First-principles data

As1 In3 Sb2 (space group Imm2), +0.75% uniaxial strain along [100] | GGA-PBE | lowest optical phonon at the zone centre (negative if imaginary): 40.17 cm⁻¹
Hg2NaAlAs2 (space group Ibam) | MACE-MPA-0 (machine-learned potential) | lowest optical phonon at the zone centre (negative if imaginary): -32.66 cm⁻¹
Au1 Li2 Sn1 (space group F-43m) | PET-MAD-S 1.6 (machine-learned potential) | lowest optical phonon at the zone centre (negative if imaginary): 112.1 cm⁻¹
Al1 Mo2 Re2 Zn1 (space group Cm) | PET-OMAD-S (machine-learned potential) | lowest optical phonon at the zone centre (negative if imaginary): 94.62 cm⁻¹
V3 Zn1 (space group Pmm2) | GGA-PBEsol | lowest optical phonon at the zone centre (negative if imaginary): -143.4 cm⁻¹
Al2AsSb (space group Pmm2) | SevenNet-0+D3(BJ) (machine-learned potential) | lowest optical phonon at the zone centre (negative if imaginary): 41.63 cm⁻¹
CaZn5O6 (space group R3) | GGA-PBEsol | lowest optical phonon at the zone centre (negative if imaginary): 95.90 cm⁻¹
Al4 Ni1 Pt3 (space group R3), +0.5% biaxial strain in the (0001) plane | GGA-PBEsol | lowest optical phonon at the zone centre (negative if imaginary): 96.11 cm⁻¹
Hg1 Sc1 V1 (space group I4mm) | PET-OMat-S (machine-learned potential) (remark: not the ground state) | lowest optical phonon at the zone centre (negative if imaginary): 108.0 cm⁻¹
As1 Ga2 P1 (space group P3m1), on the lattice of In2PAs | PET-OMAD-S (machine-learned potential) | lowest optical phonon at the zone centre (negative if imaginary): 72.78 cm⁻¹
Al1 Cl3 (space group C2/m) | PBE+D3(BJ) | lowest optical phonon at the zone centre (negative if imaginary): 113.8 cm⁻¹ | mean electronic relative permittivity: 3.107 | long-wavelength refractive index (mean over directions): 1.763; vs lab value: refractive index 1.56 (at 589 nm)
cubic Laves phase HfV2 | PET-MAD-S 1.6 (machine-learned potential) | lowest optical phonon at the zone centre (negative if imaginary): -53.51 cm⁻¹